Computed values

## NiRu2Ga3 (P4/mmm, no. 123)
r²SCAN results
mean interband ε2 from 800 to 2500 nm: 26